Computed values

| Crystal | System | Method | Remark | Result |
|---|---|---|---|---|
| a shorted capacitor of wurtzite Al0.75Y0.25N (0001) between Co(0001) electrodes | 8 cation planes thick, ordered alloy with zigzag chains of the rarer cation, hcp Co strained to fit the film, abrupt single-domain model | RPBE on r²SCAN+rVV10 geometries | not checked against measurements | through-thickness electric field in the film (positive along P, negative against it) 1.4 MV/cm |
| clean Cu(111) | C atom (in C8H13Pt; bonded to 3 H and C) of the adsorbed product of the step Pt(MeCp)Me3 → Pt(MeCp)Me2* + Me*, surface concentration Γ = 1.14 nm⁻² | r²SCAN ΔSCF on r²SCAN+rVV10 geometries | its lab check passed, but had no case like this; the product may have lower forms; the hole is probably overscreened in this small cell; a charge-transfer final state, so the main line may lie higher | C 1s core-level binding energy relative to EF (calibrated against one experimental peak) 285.60 eV |
| a-Ga-Zn-O (cation ratio Ga:Zn = 1:5) | Zn atom (bonded to 4 O at 1.93 to 2.08 Å), pristine, quenched model 7 | LAK on r²SCAN geometries | such values missed their lab check; a learned potential made the glass | ⁶⁷Zn NMR quadrupolar coupling parameter C_Q 29.1 MHz |
| bare C54-TiSi2(001) | intact adsorbed WCl5, coverage 0.64 per nm² | r²SCAN on r²SCAN+rVV10 geometries | the thin slab distorts; the surface is metastable, as it has a lower form; at best metastable, as a reacted form is lower | work function of the adsorbate-covered surface 5.04 eV |